DFT results

r²SCAN+U run on YVO3 (C2/c) finished: mean Bader basin volume V_Bader of Y = 12.4 Å^3, mean Bader basin volume V_Bader of V = 7.8 Å^3, mean Bader basin volume V_Bader of O = 12.3 Å^3
r2SCAN meta-GGA run on F₅Na₄Tl (C2/m) finished: Na–F nearest-neighbor distance = 2.23 Å, Tl–F nearest-neighbor distance = 2.67 Å
r²SCAN+rVV10 shifted to the HSE06 gap run on vacancy-ordered double perovskite Cl₆PdRb₂ finished: n_∞ = 2.05, clamped-ion dielectric permittivity ε(∞) = 4.22, optical constant n at 589 nm = 2.24, direct absorption onset at α = 1 μm⁻¹ = 2.82 eV, calculated absorption onset relative to the band gap = 0.56 eV, direct absorption onset at α = 10 μm⁻¹ = 2.97 eV
r2SCAN meta-GGA run on CaCrGe3 (P63/mmc) finished: Im ε_inter at ħω = 3 eV = 25, Im ε_inter at ħω = 5 eV = 8.8
r²SCAN+U+rVV10 run on Cl₅MgMnRb (C2/c) finished: highest spin moment in any atom-centred sphere = 4.34 μB
r²SCAN+rVV10 run on filled skutterudite EuOs₄Sb₁₂ finished: volume scaling exponent of the magnetic moment = 0.64, inverse volume compressibility = 111 GPa
HSE06 hybrid DFT run on Ba₂Ir₃MnO₁₂ (R-3m) finished: calculated VBM–CBM gap = 0.0 eV
r2SCAN meta-GGA run on Hf₆RhSb₂ (P-62m) finished: Re(ε) at 633 nm = -1.4, imaginary relative permittivity (2nk) at 633 nm = 22
r²SCAN+rVV10 run on Li₃Te₈Y₃Zr (R-3m) finished: mean Bader basin volume V_Bader of Li = 4.2 Å^3, mean Bader basin volume V_Bader of Y = 16.2 Å^3, mean Bader basin volume V_Bader of Zr = 15.3 Å^3, mean Bader basin volume V_Bader of Te = 45.8 Å^3
HSE06 hybrid DFT run on ClCuH₂KO₆Se₂ (P2/c) finished: largest magnitude of the magnetisation integrated over one Cu-centred atomic sphere = 0.77 μB
r2SCAN meta-GGA run on AlTiV₂ (P4/mmm) (remark: With all its spins parallel, the crystal lies 62 meV per spin above this order in r2SCAN, which is far less than in the model. So its spins don't follow the model, and none of these values can be relied on) finished: Neel temperature = 585 K, molecular-field ordering temperature = 839 K, Weiss temperature θ_W = -926 K, total magnon bandwidth W_mag = 405 meV, highest magnon speed = 110 km/s
r²SCAN+rVV10 shifted to the HSE06 gap run on AgSbSe₃Sr (P2₁/m) finished: calculated absorption onset relative to the band gap = 0.23 eV, direct absorption onset at α = 10 μm⁻¹ = 2.24 eV, 589 nm absorption coefficient due to k-conserving transitions = 4.1 per μm, η_max of an ideal 0.5 μm thick solar cell (direct transitions only) = 24.3 %
r2SCAN meta-GGA run on BaCaRh2In4 (Amm2) finished: Re(ε) at 633 nm = -1.5, imaginary relative permittivity (2nk) at 633 nm = 13
r²SCAN+rVV10 run on Y8Bi3Te4Se (R-3m) finished: Re(ε) at 633 nm = 5.3, imaginary relative permittivity (2nk) at 633 nm = 5.6
r2SCAN meta-GGA run on Cd₃F₁₂Rb₂Zn (R-3m) finished: enthalpy of formation = -2.3 eV per atom
r2SCAN meta-GGA run on YSc2SiC (P4/mmm) finished: Im ε_inter at ħω = 3 eV = 15, Im ε_inter at ħω = 5 eV = 7.7